DFT results

| formula | functional | calculated band gap [eV] |
|---|---|---|
| sanmartinite (ZnWO4) | HSE | 4.52 |